amorphous form of Ga$_{2}$O$_{3}$, O atom (bonded to 3 Ga; 2.62 Å from the defect) at an O vacancy (charge 0; the missing O was bonded to 3 Ga; nearest metals Ga at 1.4 Å, Ga at 1.8 Å, Ga at 2.2 Å, Ga at 2.8 Å and Ga at 3.0 Å) by r²SCAN (remark: such values missed their lab check; a learned potential made the glass) -> electric quadrupole coupling constant C_Q of the O-17 nucleus 5.59 MHz, quadrupole asymmetry parameter η 0.53
alpha-Al$_{2}$O$_{3}$ (R$\bar{3}$c, rhombohedral), $\mathrm{O_{i}}$-$\mathrm{La_{Al}}$, charge state -2 by r²SCAN (remark: such values missed their lab check, which had only other elements) -> initial-state Al 2p core-level binding energy shift relative to the pristine crystal for an atom 4.0 Å from the defect center -0.95 eV, initial-state Al 2p core-level binding energy shift relative to the pristine crystal for an atom 4.5 Å from the defect center -0.71 eV
O_i near SiO$_{2}$/4H-SiC on the polar (0001) and (0001̄) faces (model 3), 0.7 Å into the amorphous SiO2 from interface 1, the Si face, (0001), of 4H-SiC against SiO2, bonded to 1 C + 1 Si at charge +2, bonded to 2 Si at charge -2 by TASK (remark: one site in one model; one charge is only metastable; the same calculation in HSE06 missed its lab check) -> (+1/0) charge transition level above the VBM of 4H-SiC -0.13 eV
ZnO(10$\bar{1}$0) (wurtzite, clean surface), Mo atom (in ClMoO2; bonded to 2 O and Cl, and to 2 O of the surface) of reacted MoO2Cl2 (split into ClMoO2 (on O and Zn) and Cl (on Zn)), at a coverage of 0.75/nm² by r2SCAN+rVV10 (remark: other products may be lower) -> shortest Mo–O bond 1.67 Å, longest Mo–O bond 1.78 Å, Mo-Cl bond distance 2.65 Å, distance from Mo to the nearest surface O atom 1.88 Å, longest Mo–O(surf) bond length 1.94 Å, vertical offset Δz from the highest non-H atom of the pre-adsorption surface 1.3 Å
Zr (P6$_{3}$/mmc, hexagonal), diffusion of interstitial Fe by PBEsol on r2SCAN geometries (remark: not checked against measurements; activation energies built on it missed their lab check) -> E$_{m}$ along [001] 0.36 eV, migration energy for three-dimensional diffusion 0.36 eV
unsupported (011) nanosheet comprising 8 cationic layers of m-Hf$_{0.5}$Zr$_{0.5}$O$_{2}$ (P21/c), hafnium and zirconium occupying alternate planes, 1 NH$_{3}$ added to each face of the 38 Å² cell by one-shot HSE06 on r2SCAN+rVV10 orbitals and geometries (remark: not checked against measurements) -> surface energy per unit area (mean of both faces, relative to the crystal and free NH3 at 0 K) 0.9 J m⁻², ΔE vs. bulk m-phase (P21/c) and free NH$_{3}$ at 0 K 251.3 meV per cation, total-energy change on adsorption per NH$_{3}$ added to the pristine slab (negative if stabilizing) -1.619 eV
H$_{2}$O* + O* → 2 OH* on Mo(110) with 8.0 O·nm⁻² preadsorbed, A = 1.12 nm² by harmonic transition-state theory on r2SCAN+rVV10//rev-vdW-DF2 (remark: the same calculation in rev-vdW-DF2 missed its lab check on clean surfaces' barriers; the layer rearranges into a higher form than its reference, and a lower one may exist) -> log₁₀(k$_{1}$/s⁻¹), forward step, per site with θ = 1 for each adsorbed reactant, T = 200 °C 8.9, log₁₀(k$_{1}$/s⁻¹), forward step, per site with θ = 1 for each adsorbed reactant, T = 300 °C 9.6, log₁₀(k$_{1}$/s⁻¹), forward step, per site with θ = 1 for each adsorbed reactant, T = 400 °C 10.0, 300 °C reverse rate constant per site at unit coverages, log10(k/s⁻¹) 6.7
Si, $\mathrm{Ni_{i}}$-$\mathrm{In_{Si}}$, charge 0, spin 1/2, about Cs symmetry, nucleus: Si with 4 Si at 2.33 to 2.45 Å and 1 Ni at 2.37 Å, 2.37 Å from the atom with the most spin, mean of 2 alike by PBEsol on HSE06 geometries (remark: the isotropic part lacks core polarization) -> ²⁹Si isotropic hyperfine coupling constant 5.19 MHz, A$_{dip}$(²⁹Si) (A∥ = A$_{iso}$ + 2A_dip) 0.88 MHz